Calculations on trigonal HfS₃Se₅Sn₃ in P3m1 with rVV10 yield a Hill-averaged shear modulus G_H of 19.27 GPa, a VRH Young's modulus of 48.92 GPa, a C11 of 105.9 GPa, a C12 of 28.71 GPa and a C13 of 15.87 GPa.